Computed values

- non-crystalline Al2O3 with an areal fluorine density of 7.2 atoms nm⁻², MoF6 adsorbed, cell footprint 1.11 nm², gas pressure set to 10 Pa: transition-state theory on optB88-vdW//r2SCAN+rVV10 (remark: not checked against measurements; a lower, reacted state exists; includes a rearrangement of the surface; one patch of a glass that a learned potential made; the slab has a lower form) common logarithm of the fraction of sites occupied by the intact molecule at equilibrium at 250 °C, disregarding reactions 0.0
- rutile TiO2 (P42/mnm), Ni on Ti's site: HSE (remark: this charge state isn't settled) minimum Ni–O interatomic distance in charge state 0 1.88 Å, Ni displacement from the ideal lattice site, charge state 0 0.00 Å, minimum Ni–O interatomic distance in charge state -1 1.91 Å, Ni displacement from the ideal lattice site, charge state -1 0.00 Å, minimum Ni–O interatomic distance in charge state -2 2.05 Å, Ni displacement from the ideal lattice site, charge state -2 0.00 Å
- hydroxylated monoclinic HfO2(-111), with 2.3 terminal OH and 2.3 bridging OH per nm², surface Hf atom (bonded to 6 O, and to Cl of the adsorbate; 1.6 Å below the adsorbate-free surface's top heavy atom; one of 2 alike) beside intact adsorbed AlCl3, coverage 0.76 per nm²: r2SCAN ΔSCF on r2SCAN+rVV10 geometries (remark: its lab check passed, but had no case like this; less sure for a transition metal in a compound) binding energy offset of the hafnium 4f7/2 photoemission peak from the substrate's own peak 0.22 eV, initial-state component of the Hf 4f7/2 binding energy shift with respect to the substrate line 0.14 eV, final-state relaxation term in BE(Hf 4f7/2) − BE(substrate Hf 4f7/2) 0.08 eV
- bulk solid SiCl4, molecular crystal, P21/c symmetry, primitive-cell Z = 4, hypothetical structure with the Ge analogue as template: rev-vdW-DF2 (remark: this method missed its lab check on differences between like compounds; melting and decomposition are ignored; this functional's sublimation energies depend on the pseudopotentials) log₁₀[p_vap(-100 °C)/Pa] -0.9, log₁₀[p_vap(-50 °C)/Pa] 2.3, log₁₀[p_vap(0 °C)/Pa] 4.2, log₁₀[p_vap(25 °C)/Pa] 5.0, temperature at which the vapour pressure of the solid reaches 1 Torr 221 K
- O vacancy plus 2 H near the a-SiO2/a-InGaZnO4 heterointerface, model 2, at a depth of 1.2 Å in amorphous InGaZnO4 from interface 1: HISS (remark: one site in one model; shallow levels aren't counted; the passivant doesn't stay bonded at the defect; the defect moves or rebonds away from this site) only stable charge state within the gap of amorphous InGaZnO4 4 e
- one Ni atom on free-standing monolayer GaSe with one Se vacancy in the upper face, at the transition state for passing through: r2SCAN+rVV10 out-of-plane position relative to the sheet centre plane -1.10 Å, Bader charge of Ni 0.01 e, Hirshfeld magnetic moment of Ni 0.00 Bohr magnetons, total spin moment of the cell 0 Bohr magnetons, closest Ni–Ga distance 2.21 Å, closest Ni–Se distance 2.50 Å
- Sc-doped m-ZrO2 (P21/c), 6.25 cat% Sc, with 1.56% compensating O vacancies, lattice-matched to the polar phase's (111) plane under 0% biaxial strain, own minimum-energy orientation, cation disorder from a single Zr30Sc2O63 SQS: r²SCAN (remark: not checked against measurements; the monoclinic phase is strongly distorted) energy relative to the polar orthorhombic Pca2_1 film 25.3 meV per formula unit
- a-HfO2 on a-SiO2 (model 2), O atom (bonded to 2 Hf at 1.91 to 1.92 Å with an angle of 146°; 2.7 Å into the amorphous HfO2 from the interface) in a stack: PBEsol ΔSCF on HSE06 geometries (remark: atoms' shifts narrowly missed their lab check; one small model of the interface) O 1s CLS vs. mean BE inside a-HfO2 -0.35 eV, ΔE_B(O 1s, initial state) relative to the amorphous HfO2 interior mean -0.44 eV, final-state contribution to the O 1s core-level shift relative to the mean line inside the amorphous HfO2 0.09 eV